DFT results

GaN(101̄0) whose top Ga and N atoms carry one OH and one H respectively, after adsorbing 4.1 HCl per nm², removal of one surface atom as NH3(g), surface unit cell of 0.99 nm²
functional: RPBE//r2SCAN+rVV10
remark: not checked against measurements; a rebuilt layer, which a real surface needn't reach; an upper bound
removal energy (at the easiest site found, with any ligands taken from the surface): 0.86 eV

initially bare tetragonal SrTiO3(001), TiO2-ended, after adsorbing 7.4 HCl per nm², removal of one surface atom as SrCl2(g), 1.21 nm² cell
functional: rev-vdW-DF2//r2SCAN+rVV10
remark: not checked against measurements; a rebuilt layer, which a real surface needn't reach; an upper bound
removal energy (at the easiest site found, with any ligands taken from the surface): 3.53 eV